DFT results

formula	system	theory	remark	isotropic ¹¹⁵In hyperfine coupling [MHz]	principal ¹¹⁵In hyperfine value (smallest in size) [MHz]	principal ¹¹⁵In hyperfine value (middle in size) [MHz]	principal ¹¹⁵In hyperfine value (largest in size) [MHz]
InGaZnO4 (amorphous, quench rate = 270 K/ps)	In atom (neighbours O at 2.06, 2.15, 2.20, 2.37 and 2.37 Å; nearest metal Ga at 3.30 Å; 4.27 Å from the defect) at an O vacancy (charge +1; the missing O was bonded to 1 In and 2 Zn; nearest metals Zn at 1.9 Å, Zn at 2.0 Å, In at 2.7 Å, Ga at 3.6 Å and Zn at 3.6 Å)	LAK on r²SCAN geometries	not checked against measurements; a learned potential made the glass; the isotropic part lacks core polarization; this form is never the stable one in HSE06	46.7	45.9	46.0	48.4